According to GGA-PBEsol, a sheet of HfSTe (+0.5% biaxial strain in its plane) (remark: doubtful) has an electron work function of 4.77 eV. According to r²SCAN, a sheet of Sb4Se5S (+1.6% uniaxial strain in its plane, at right angles to a shortest lattice vector) has a VBM depth below vacuum of 5.85 eV. According to GGA-PBE, HfVO4 in P-4m2 (at 3 GPa) (remark: doubtful) has a mean NN distance of 1.981 Å. At the optB88-vdW level, InAuCs2Br6 in P4/mmm shows an electronic density of states near the Fermi level (within about 0.2 eV) of 0.104 states/eV per atom.